1. As1 Ni1 Ti2(001) [No. 11], 13.1 Å thick film: r2SCAN+rVV10 theoretical E_gap 0.00 eV
2. ordered Hf0.5Ti0.5ZrSeO5 [No. 8]: HSE06+D3(BJ) theoretical E_gap 1.33 eV